DFT results

- CeV₂O₅ [No. 63]: r2SCAN+U nearest neighbours (V–O) 1.88 Å, nearest neighbours (Ce–O) 2.39 Å
- Hf5Co2 [C2/c]: r²SCAN formation energy -0.16 eV/atom
- AgGa₂ [No. 123]: r²SCAN interband ε2 (3 eV) 12, interband ε2 (5 eV) 5.0
- Ca₂NiAuN [No. 123]: r²SCAN volume 17.9 Å³/atom
- Hg₂OsF₈ [No. 2]: r²SCAN mean electron effective mass 1.00 m_e
- Ba2MgAu6Al [R-3m]: r²SCAN electrons per atom (filled shells, Ba 5p) 6.0, band centre from the Fermi level (filled shells, Ba 5p) -14.23 eV, electrons per atom (filled shells, Au 5d) 9.8, band centre from the Fermi level (filled shells, Au 5d) -4.67 eV, electrons per atom (filled shells, Al 3p) 2.8, band centre from the Fermi level (filled shells, Al 3p) -3.50 eV
- Pd₃PtIn₂Te₆ [No. 164]: r2SCAN+rVV10 width of hyperbolic range 0.00 eV, mean interband ε2 from 800 to 2500 nm 45
- Ca₂Pd₃Ge₄Si [No. 115]: r²SCAN colour CIELAB (L*) 75, colour CIELAB (a*) 3, colour CIELAB (b*) 3, colour CIELAB (C*) 4
- Mg₂Ni₁₂P₇ [No. 174]: r²SCAN computed band gap 0.00 eV
- Ba₂GaN [No. 62]: r2SCAN+rVV10 unscreened plasma energy of free electrons 1.50 eV, least unscreened plasma energy over polarisations 1.28 eV, lowest plasmon 9.79 eV, sunlight absorbed by an opaque piece 61 %, daylight through a 10 nm film 52 %, width of hyperbolic range 0.00 eV
- NiO₂ [No. 186]: r2SCAN+U+rVV10 distance to the next valence band 0.00 eV
- EuCu₂Sn₂ [No. 12]: r²SCAN states at the Fermi level 0.60 per eV per atom